{"compound": "U2Nb", "space_group": "#139", "method": "DFT-r2SCAN", "theoretical band-gap energy [eV]": 0.0}
{"compound": "Pb3Zn5S6Se2", "space_group": "#156", "method": "PET-MAD-S 1.6 (machine-learned potential)", "ΔHf [eV atom⁻¹]": -0.8}
{"compound": "FeZnPb2O6", "space_group": "#146", "system": "uniaxial strain ∥ [0001]: +3%, transverse dimensions constant", "method": "DFT-HSE06", "magnetization M [Bohr magnetons per atom]": 0.4}
{"compound": "β-Cr2N", "space_group": "#162", "method": "DFT-r2SCAN", "unit cell dimension a [Å]": 4.741, "lattice constant c [Å]": 4.378, "mass per unit volume [g/cm3]": 6.898, "average distance from each atom to its closest neighbor [Å]": 1.907, "experiment": "a = 4.806, c = 4.479 Å (ε-Cr2N, hcp Cr with ordered N, N-rich phase boundary, superstructure cell), density 6.51 g/cm³ (hexagonal, theoretical density)"}
{"compound": "C14H8Te2", "space_group": "#14", "method": "r2SCAN+D3(BJ)", "bulk elastic modulus [GPa]": 9}
{"compound": "Hf6ZnBi2", "space_group": "#189", "method": "DFT-r2SCAN", "N(E) within ~0.2 eV of EF [states/eV per atom]": 0.413}
{"compound": "V4CdO10", "space_group": "#38", "system": "uniaxial [001] strain of -0.75%", "method": "HSE12", "highest spin moment of any atom [μB]": 0.785}
{"compound": "LaCoNiGa5", "space_group": "C2/m", "method": "SevenNet-0 (machine-learned potential)", "transverse acoustic velocity vT in polycrystalline form [km s⁻¹]": 1.690, "Debye temperature from elastic constants [K]": 220.7}
{"compound": "LaCN2F", "space_group": "#63", "method": "DFT-PBEsol", "Voigt–Reuss–Hill shear modulus [GPa]": 40.85, "VRH-averaged elastic modulus E [GPa]": 108.6, "Poisson's ratio (Voigt–Reuss–Hill average)": 0.329, "aggregate compressional wave velocity VP [km s⁻¹]": 5.612, "transverse acoustic velocity vT in polycrystalline form [km s⁻¹]": 2.832}
{"compound": "Fe2Mn3Pt2Ni", "space_group": "#25", "system": "+3% (001) biaxial strain", "method": "SCAN+rVV10", "magnetization M [Bohr magnetons per atom]": 2.0}
{"compound": "NbMo2Te6", "space_group": "#12", "method": "rVV10", "average nearest-neighbor distance at the 6-coordinate Mo site [Å]": 2.809}
{"compound": "Co2Cu3Ni3", "space_group": "Pm", "method": "DFT-PBEsol", "ΔHf [eV atom⁻¹]": 0.1}
{"compound": "Pb7SnSe8", "space_group": "#225", "method": "SOGGA", "Voigt–Reuss–Hill shear modulus [GPa]": 29.95, "VRH-averaged elastic modulus E [GPa]": 76.11, "C11 [GPa]": 145.2, "C12 [GPa]": 10.36, "C44 [GPa]": 16.17, "Poisson's ratio (Voigt–Reuss–Hill average)": 0.271}
{"compound": "Ta3NbO10", "space_group": "#8", "system": "-0.8% (001) biaxial strain", "method": "DFT-PBEsol", "remark": "doubtful", "electron band mass [m0]": 0.57}
{"compound": "K2SnBr6", "space_group": "I4/m", "system": "on the lattice of K2GeBr6", "method": "HSEsol", "theoretical band-gap energy [eV]": 2.7}
{"compound": "Nb3CoBi", "space_group": "#11", "method": "DFT-HSE06", "ΔHf [eV atom⁻¹]": 0.1}
{"compound": "Ag2SbF8", "space_group": "C2/m", "method": "r2SCAN+D3(BJ)", "N(E) within ~0.4 eV of EF [states/eV per atom]": 0.251}
{"compound": "ZrRhGa", "space_group": "#194", "method": "DFT-r2SCAN", "bulk elastic modulus [GPa]": 146}
{"compound": "RbScGaF7", "space_group": "#74", "method": "GW (G0W0 from r2SCAN)", "median optical excitation energy [eV]": 18.09}
{"compound": "W2CrMn3", "space_group": "#166", "method": "DFT (LDA)", "N(E) within ~0.2 eV of EF [states/eV per atom]": 1.419, "highest spin moment of any atom [μB]": 0.000}
{"compound": "Cd4Zn4Se7Te", "space_group": "#156", "system": "sheared by +4.5% between the [11-20] and [0001] axes", "method": "DFT-HSE06", "average distance from each atom to its closest neighbor [Å]": 2.544, "smallest first-neighbour distance of zinc [Å]": 2.467, "d_max from Zn to its first coordination shell [Å]": 2.552}
{"compound": "C14H24N2NiO15P4", "space_group": "#15", "system": "at 1.5 gigapascals", "method": "r2SCAN+rVV10", "lowest zone-centre optic mode frequency (negative when imaginary) [cm-1]": 50.66}
{"compound": "C6H10O6", "space_group": "#5", "system": "at 6 gigapascals", "method": "r2SCAN+D3(BJ)", "remark": "doubtful", "electron band mass [m0]": 5.26}
{"compound": "Cd3ZnSe3Te", "space_group": "#6", "method": "HISS", "theoretical band-gap energy [eV]": 2.0}
{"compound": "Sc6C", "space_group": "#162", "method": "DFT-PBEsol", "ΔHf [eV atom⁻¹]": -0.1}
{"compound": "Lu4ZrAg5", "space_group": "#123", "system": "in the unit cell of Sc4ZrAg5", "method": "DFT-HSE06", "N(E) within ~0.2 eV of EF [states/eV per atom]": 0.570}
{"compound": "In4BP3As2", "space_group": "#44", "method": "revTPSS", "remark": "doubtful: the gap is so narrow that the bands may be inverted", "hole conductivity effective mass (directional harmonic mean) [m0]": 0.363}
{"compound": "Hg3MgS4", "space_group": "#38", "method": "PET-OMAD-S (machine-learned potential)", "bulk elastic modulus [GPa]": 57}
{"compound": "IrRhGa4", "space_group": "#123", "method": "DFT-PBEsol", "N(E) within ~0.2 eV of EF [states/eV per atom]": 0.465}
{"compound": "Sr2PtZn3Ga4", "space_group": "#115", "method": "DFT-HSE06", "theoretical band-gap energy [eV]": 0.0}
{"compound": "C16H4Cl4N4", "space_group": "#2", "method": "r2SCAN+D3(BJ)", "d_max from N to its first coordination shell [Å]": 1.383}
{"compound": "InBi2Se4", "space_group": "Pbam", "system": "on the lattice of InBi2S4", "method": "AM05", "theoretical band-gap energy [eV]": 0.0}